LiZnPTeSe3 [P1]; DFT-r2SCAN (remark: doubtful: it includes the strain energy of another functional's geometry); alloy formation enthalpy from the I-4 parent compounds LiZnPTe4 and LiZnPSe4 6.878 meV/atom